Simulation summary

optB86b-vdW predicts that GaAl₂BSb₄ in R3m has a N(E) within ~0.2 eV of E_F of 0.036 states/eV per atom.

DFT-PBEsol gives KInMoWO₈ in P3m1 (remark: doubtful) an orientationally averaged effective hole mass (harmonic average) of 2.836 m₀.